Calculated properties

compound, system, method, remark, result
cubic diamond (C), "nearest-neighbor S_{C}–N_{C} pair, charge 0, spin 1/2, about Cs symmetry, nucleus: S with 3 C at 1.67 to 1.77 Å, part of the defect and with the most spin", HSE06, this charge is never the stable one, ³³S quadrupolar coupling constant CQ 33.4 MHz; EFG asymmetry (Vxx − Vyy)/Vzz 0.54; net spin within the atom's Voronoi cell 0.273 electrons; atomic s spin population ρs (PAW sphere) 0.004 electrons; p contribution to the site's PAW-sphere spin magnetisation 0.107 electrons; d-orbital spin population in the atom's PAW sphere 0.090 electrons
alpha-quartz SiO2, "nearest-neighbor S_{O}–Ge_{Si} pair, charge +1, spin 1/2, about C1 symmetry, nucleus: S with 1 Si at 2.18 Å and 1 Ge at 2.25 Å, part of the defect and with the most spin", PBEsol on HSE06 geometries, -, ³³S quadrupolar coupling constant CQ -21.6 MHz; net spin within the atom's Voronoi cell 0.695 electrons
monoclinic HfO2, "nearest-neighbor S_{O}–Ca_{Hf} pair, charge +1, spin 1/2, on the O site with 3 Hf at a mean 2.08 Å, about C1 symmetry, nucleus: S with 1 O at 1.64 Å, 2 Hf at 2.50 to 2.60 Å and 1 Ca at 2.68 Å, part of the defect and with the most spin", r2SCAN on HSE06 geometries, "this charge is never the stable one; the sign means little, as η is near 1", ³³S quadrupolar coupling constant CQ -47.2 MHz